Computed values

At the r²SCAN+rVV10 level, cubic Tl₂S (Fd3̄m) shows a shear modulus of 9 GPa and a Young's modulus of 23 GPa.